With PET-MAD (a learned potential), we obtain for oxygen on Al(111) at +5% strain an O adsorption energy at 1/4 ML coverage of -5.41 eV, an incremental adsorption energy of O from 1/4 to 1/2 ML coverage of -5.84 eV, a differential adsorption energy of oxygen on going from 1/2 to 1 monolayer of -6.37 eV and a perpendicular O vibrational frequency at 1/4 ML of 356 cm^-1.
With PET-MAD (a learned potential), we obtain for oxygen on a monolayer of Zn on Ag(111) an O adsorption energy at 1/4 ML coverage of -3.77 eV, an incremental adsorption energy of O from 1/4 to 1/2 ML coverage of -3.74 eV, a differential adsorption energy of oxygen on going from 1/2 to 1 monolayer of -2.01 eV and a perpendicular O vibrational frequency at 1/4 ML of 246 cm^-1.
Calculations on O/Ni(1 ML)/Co(0001) with HSE06 (VASP) yield an O adsorption energy at 1/4 ML coverage of -2.36 eV, an incremental adsorption energy of O from 1/4 to 1/2 ML coverage of -0.837 eV and a change in work function at a coverage of 1/4 monolayer of 1.5 eV.
Calculations on O/Ru(0001) at +2% strain with RPA (VASP) yield an O adsorption energy at 1/4 ML coverage of -2.82 eV.
Calculations on oxygen on a monolayer of Pd on Co on Ni(111) with PET-MAD (a learned potential) yield an O adsorption energy at 1/4 ML coverage of -2.59 eV, an incremental adsorption energy of O from 1/4 to 1/2 ML coverage of -0.302 eV, a differential adsorption energy of oxygen on going from 1/2 to 1 monolayer of 2.47 eV and a perpendicular O vibrational frequency at 1/4 ML of 345 cm^-1.
Calculations on oxygen on -4%-strained Re_ML/Pd(111) with r²SCAN (VASP, four layers) yield an O adsorption energy at 1/4 ML coverage of -3.31 eV, an incremental adsorption energy of O from 1/4 to 1/2 ML coverage of -3.19 eV, a differential adsorption energy of oxygen on going from 1/2 to 1 monolayer of -2.87 eV, a change in work function at a coverage of 1/4 monolayer of -0.05 eV and a perpendicular O vibrational frequency at 1/4 ML of 570 cm^-1.
With HSE06 (our DFT code), we obtain for chemisorbed oxygen on Be(0001) an O adsorption energy at 1/4 ML coverage of -3.90 eV, an incremental adsorption energy of O from 1/4 to 1/2 ML coverage of -3.69 eV and a differential adsorption energy of oxygen on going from 1/2 to 1 monolayer of -1.67 eV.
Calculations on atomic oxygen on the Al monolayer supported on Ag/Pt(111) at a strain of +10% with r²SCAN (our DFT code, free layers: 2, k points: 12, layers: 4, spin orbit: False) yield an O adsorption energy at 1/4 ML coverage of -4.48 eV and an incremental adsorption energy of O from 1/4 to 1/2 ML coverage of -4.89 eV.
With PET-MAD (a learned potential), we obtain for oxygen on a monolayer of Al on Pt on Al(111) at +7% strain an O adsorption energy at 1/4 ML coverage of -5.52 eV, an incremental adsorption energy of O from 1/4 to 1/2 ML coverage of -5.89 eV, a differential adsorption energy of oxygen on going from 1/2 to 1 monolayer of -6.92 eV and a perpendicular O vibrational frequency at 1/4 ML of 341 cm^-1.
With r²SCAN (our DFT code), we obtain for atomic oxygen on the Re monolayer supported on Pt/Pd(111) at a strain of -2% an O adsorption energy at 1/4 ML coverage of -3.38 eV, an incremental adsorption energy of O from 1/4 to 1/2 ML coverage of -3.40 eV, a differential adsorption energy of oxygen on going from 1/2 to 1 monolayer of -3.13 eV and a perpendicular O vibrational frequency at 1/4 ML of 537 cm^-1.
Calculations on O/Pt/Pt/Ta(110) at +2% strain with PET-MAD (a learned potential) yield an O adsorption energy at 1/4 ML coverage of -2.81 eV, an incremental adsorption energy of O from 1/4 to 1/2 ML coverage of -2.09 eV, a differential adsorption energy of oxygen on going from 1/2 to 1 monolayer of -0.953 eV and a perpendicular O vibrational frequency at 1/4 ML of 346 cm^-1.
With PET-MAD (a learned potential), we obtain for O/Pt/Pt/W(110) at -3.7% strain an O adsorption energy at 1/4 ML coverage of -1.71 eV, an incremental adsorption energy of O from 1/4 to 1/2 ML coverage of -1.29 eV, a differential adsorption energy of oxygen on going from 1/2 to 1 monolayer of 0.199 eV and a perpendicular O vibrational frequency at 1/4 ML of 420 cm^-1.
With PET-MAD (a learned potential), we obtain for O/Zn(1 ML)/Pt(111) an O adsorption energy at 1/4 ML coverage of -3.48 eV, an incremental adsorption energy of O from 1/4 to 1/2 ML coverage of -3.04 eV, a differential adsorption energy of oxygen on going from 1/2 to 1 monolayer of -0.742 eV and a perpendicular O vibrational frequency at 1/4 ML of 402 cm^-1.
Calculations on atomic oxygen on the Pd monolayer supported on Rh/Ir(111) at a strain of +1% with BEEF-vdW (VASP) yield an O adsorption energy at 1/4 ML coverage of -0.771 eV and a change in work function at a coverage of 1/4 monolayer of 0.87 eV.
Calculations on oxygen on Pt(111) at +1% strain with the mean of r²SCAN and BEEF-vdW yield an O adsorption energy at 1/4 ML coverage of -1.16 eV, an incremental adsorption energy of O from 1/4 to 1/2 ML coverage of -0.669 eV, a change in work function at a coverage of 1/4 monolayer of 0.14 eV, a perpendicular O vibrational frequency at 1/4 ML of 442 cm^-1 and an energy change ΔE for reversing the order of the top two layers beneath an oxygen adlayer of 0.00 eV/atom.
Calculations on oxygen on Ir(111) at +3% strain with BEEF-vdW (Quantum ESPRESSO, free layers: 2, k points: 12, layers: 4) yield an O adsorption energy at 1/4 ML coverage of -1.78 eV, an incremental adsorption energy of O from 1/4 to 1/2 ML coverage of -1.37 eV, a differential adsorption energy of oxygen on going from 1/2 to 1 monolayer of -0.753 eV, a change in work function at a coverage of 1/4 monolayer of 0.10 eV and a perpendicular O vibrational frequency at 1/4 ML of 412 cm^-1.